Computed values

exit-channel complex of the gas-phase RuOF4 + GeH4 → RuH(O)F3 + GeH3F ligand exchange, singlet by ωB97X-V → q_Hirshfeld (first reactant fragment) -0.31 e